{"compound": "NbBaO₃", "space_group": "P23", "method": "DFT (r2SCAN)", "hyperbolic window width ΔE [eV]": 0.00, "C*": 14, "L* colour parameter": 45, "red–green coordinate a*": -1, "b*": -14, "smallest eigenvalue of the plasma frequency tensor [eV]": 0.36}
{"compound": "TaAs₂", "space_group": "C2/m", "method": "r2SCAN+rVV10", "hyperbolic window width ΔE [eV]": 0.00, "C*": 1, "L* colour parameter": 75, "red–green coordinate a*": -1, "b*": 0.0, "α_sol (flat surface) [%]": 53}
{"compound": "Al₄Ga₄Cu₃Ni", "space_group": "R3m", "method": "DFT (r2SCAN)", "hyperbolic window width ΔE [eV]": 0.00, "C*": 4, "L* colour parameter": 83, "red–green coordinate a*": 4, "b*": 0.0, "smallest eigenvalue of the plasma frequency tensor [eV]": 4.49}
{"compound": "Na2Ca2Bi3", "space_group": "I213", "method": "DFT (r2SCAN)", "hyperbolic window width ΔE [eV]": 0.00, "C*": 24, "L* colour parameter": 55, "red–green coordinate a*": 24, "b*": -4, "smallest eigenvalue of the plasma frequency tensor [eV]": 1.86}
{"compound": "La₄ON₂", "space_group": "R3̄m", "method": "DFT (r2SCAN)", "hyperbolic window width ΔE [eV]": 0.00, "C*": 39, "L* colour parameter": 64, "red–green coordinate a*": 17, "b*": 35, "smallest eigenvalue of the plasma frequency tensor [eV]": 2.79}
{"compound": "SnPdLi₂", "space_group": "F4̄3m", "method": "r2SCAN+rVV10", "hyperbolic window width ΔE [eV]": 0.00, "C*": 44, "L* colour parameter": 92, "red–green coordinate a*": -8, "b*": 44, "smallest eigenvalue of the plasma frequency tensor [eV]": 7.39}
{"compound": "MgLa₃O", "space_group": "Pm3̄m", "method": "r2SCAN+rVV10", "hyperbolic window width ΔE [eV]": 0.00, "C*": 6, "L* colour parameter": 86, "red–green coordinate a*": -2, "b*": 5, "smallest eigenvalue of the plasma frequency tensor [eV]": 4.47}
{"compound": "NbTeS₄", "space_group": "Cmc2₁", "method": "DFT (r2SCAN)", "hyperbolic window width ΔE [eV]": 0.36, "C*": 4, "L* colour parameter": 66, "red–green coordinate a*": 3, "b*": 3, "smallest eigenvalue of the plasma frequency tensor [eV]": 1.05}
{"compound": "Zr₃N₂", "space_group": "Pnma", "method": "DFT (r2SCAN)", "hyperbolic window width ΔE [eV]": 0.00, "C*": 1, "L* colour parameter": 79, "red–green coordinate a*": -1, "b*": 0.0, "smallest eigenvalue of the plasma frequency tensor [eV]": 1.99}
{"compound": "Lu2Sc4SiS5", "space_group": "C2/m", "method": "DFT (r2SCAN)", "hyperbolic window width ΔE [eV]": 0.00, "C*": 14, "L* colour parameter": 53, "red–green coordinate a*": -5, "b*": -13, "smallest eigenvalue of the plasma frequency tensor [eV]": 4.39}
{"compound": "Al₂Zn₃Sr", "space_group": "P6/mmm", "method": "DFT (r2SCAN)", "hyperbolic window width ΔE [eV]": 0.00, "C*": 3, "L* colour parameter": 85, "red–green coordinate a*": 1, "b*": -3, "smallest eigenvalue of the plasma frequency tensor [eV]": 5.22}
{"compound": "Ba5Pd6", "space_group": "Cmmm", "method": "DFT (r2SCAN)", "hyperbolic window width ΔE [eV]": 0.00, "C*": 2, "L* colour parameter": 70, "red–green coordinate a*": 2, "b*": 1, "smallest eigenvalue of the plasma frequency tensor [eV]": 1.34}
{"compound": "In₂NiCa", "space_group": "Cmcm", "method": "DFT (r2SCAN)", "hyperbolic window width ΔE [eV]": 0.00, "C*": 3, "L* colour parameter": 77, "red–green coordinate a*": -1, "b*": -3, "smallest eigenvalue of the plasma frequency tensor [eV]": 3.68}
{"compound": "Au₈MgK₆", "space_group": "Immm", "method": "r2SCAN+rVV10", "hyperbolic window width ΔE [eV]": 0.98, "C*": 6, "L* colour parameter": 72, "red–green coordinate a*": -4, "b*": -5, "smallest eigenvalue of the plasma frequency tensor [eV]": 2.51}
{"compound": "Y₂NBr₂", "space_group": "P3̄m1", "method": "DFT (r2SCAN)", "hyperbolic window width ΔE [eV]": 0.91, "C*": 14, "L* colour parameter": 44, "red–green coordinate a*": 11, "b*": -10, "smallest eigenvalue of the plasma frequency tensor [eV]": 0.49}
{"compound": "InTl", "space_group": "I4₁md", "method": "DFT (r2SCAN)", "hyperbolic window width ΔE [eV]": 0.00, "C*": 2, "L* colour parameter": 93, "red–green coordinate a*": -2, "b*": 0.0, "smallest eigenvalue of the plasma frequency tensor [eV]": 7.37}